Simulation summary

With r²SCAN ΔSCF on HSE06 geometries, we obtain for a Si atom (bonded to 3 Si at 2.36 to 2.51 Å; 2.1 Å from the defect's centre; 8.9 Å into the Si from the interface) at a Si vacancy (charge 0; 8.6 Å into the Si from the interface) in a stack of SiO$_{2}$/Si(110) (remark: atoms' shifts narrowly missed their lab check; one small model of the interface; the frozen core made Si's shifts 12% too large in test molecules) a binding-energy shift of the Si 2p photoemission line from its mean position in the defect-free Si interior of 0.04 eV. Calculations on the band of the antisymmetric C-H stretch of CH3 bonded to C (2 modes per cell) at the reacting site after the step Si-H* + Ru(EtCp)(dmpd) → Si-Ru(EtCp)* + Hdmpd (dmpd = 2,4-dimethylpentadienyl) on hydrogen-terminated silicon (100)-(2×1) with one hydrogen atom at each end of every dimer (1.2 nm² cell) with GGA-PBEsol (remark: the product may have lower forms) yield an intensity-weighted harmonic frequency ΣI_iω_i/ΣI_i of 3028 cm^-1. Calculations on Mg on Al's site in theta-Al2O3 (C2/m) (charge 0, spin 1/2, on the Al site with 6 O at a mean 1.93 Å, about C1 symmetry, nucleus: O with 2 Al at 1.83 to 1.96 Å and 1 Mg at 2.12 Å, with the most spin) with HSE (remark: HSE06, which gave the structure, may spread the hole too far) yield a p-projected spin magnetization within the atom's PAW sphere of 0.641 electrons. Calculations on a Ga atom (bonded to 4 O; to 5 O without the defect; 3.92 Å from the defect) at an O vacancy (charge +2; the missing O was bonded to 1 Ga and 2 Zn; nearest metals Zn at 1.9 Å, Ga at 2.2 Å, Zn at 2.6 Å, Ga at 3.2 Å and Ga at 3.9 Å) in amorphous Ga-Zn oxide (Ga:Zn = 1:2) with LAK on r²SCAN geometries (remark: such values missed their lab check; a learned potential made the glass; includes a lasting rearrangement of the glass) yield a ⁷¹Ga NMR quadrupolar coupling parameter C_Q of 22.8 MHz. Calculations on Bi incorporated on the Y sublattice in cubic Y$_{2}$O$_{3}$ (Ia-3) (on the Y site with 6 O neighbours at a mean 2.28 Å, net spin 1 μB at charge -1 and 0 μB at charge -2, in a metastable form at charge -2) with r²SCAN (remark: one charge is never the lowest (negative U); such energies were too low in their lab check) yield a vertical photoionization energy for electron emission from charge state -2 of 1.93 eV. With RPBE//r²SCAN+rVV10, we obtain for a rearranged form of bare C54-TiSi2(001), after adsorbing 30.6 F per nm² (1.57 nm² cell) (remark: a rebuilt layer, which a real surface needn't reach) a work function Φ of 5.40 eV and a work function change relative to the unmodified surface of 1.10 eV. Calculations on the homogeneous gas reaction in which MoH$_{2}$(O)Cl$_{2}$ and BH$_{3}$ swap ligands to yield MoH$_{3}$(O)Cl and BH$_{2}$Cl with collision-limit rate theory on ωB97M-V//ωB97X-D3(BJ) (remark: not checked against measurements; no saddle was found, and the real rate may be far lower; the pair may lose H2 instead) yield a log10 rate constant (upper bound, cm3 molecule-1 s-1, 100 °C, high-P limit) of -9.2, a log10 rate constant (upper bound, cm3 molecule-1 s-1, 200 °C, high-P limit) of -9.2, a log10 rate constant (upper bound, cm3 molecule-1 s-1, 300 °C, high-P limit) of -9.1 and a log10 rate constant (upper bound, cm3 molecule-1 s-1, 400 °C, high-P limit) of -9.1. Calculations on Hf on Al's site next to Si on Al's site in wurtzite AlN (P63mc) (charge 0, atom: Hf with 4 N at 2.02 to 2.17 Å, part of the defect) with r²SCAN ΔSCF (remark: such values missed their lab check, which had only other elements; the frozen core may make Hf's shifts 10 to 20% too large) yield a Hf 4f binding energy minus that of hafnium substituting for aluminum in charge state +1 of -1.39 eV, a Hf 4f initial-state CLS vs. Hf_Al (q = +1) of -1.18 eV and a final-state relaxation contribution to the Hf 4f BE shift (reference: Hf on the Al sublattice at charge +1) of -0.21 eV.